Simulation summary

According to r2SCAN, BN [F-43m] (remark: doubtful: it includes the strain energy of another functional's geometry) has a relative energy vs. the P63/mmc polymorph of 55.10 meV atom⁻¹. According to PBEsol, InS [C2/m] (remark: doubtful: it includes the strain energy of another functional's geometry) has a relative energy vs. the P63/mmc polymorph of -5.11 meV atom⁻¹. According to r²SCAN+rVV10, 3R graphite (C) (started as R-3m (form 1)) has a relative energy vs. the P63/mmc polymorph of 0.27 meV atom⁻¹. At the PET-OMAD-S (machine-learned potential) level, CuSe [P4/nmm] (remark: doubtful: it includes the strain energy of another functional's geometry) shows a relative energy vs. the P63/mmc polymorph of 7.40 meV atom⁻¹.